First-principles data

formula; system; method; remark; Si-H distance in the transition state (breaking bond) [Å]; magnitude of the transition state's imaginary frequency (rigid slab) [cm-1]; net Bader charge on the adsorbate in the transition state [e]; zero-point correction to the forward barrier [eV]
SiHCl3* → SiCl3* + H* over Si-terminated Mo3Si(110) in the presence of 3.7 PF3 per nm²; 1.35 nm² cell; rev-vdW-DF2; -; 1.65; 131; -0.13; -0.05
the reaction SiH3Cl* → SiH2Cl* + H* on Si-terminated TaSi2(10-12) precovered with 9.2 Cl per nm²; 1.53 nm² cell; rev-vdW-DF2; "the layer has a lower arrangement that the search missed; the barrier may be too high, as the path starts above the reactants' lowest state; the surface itself rearranges; counts from the reactant's rearranged layer; the top may be too high, as its layer is in a higher form than the reactant's; may include a further rebuilding of the surface; the layer is metastable"; 1.86; 557; -0.27; -0.05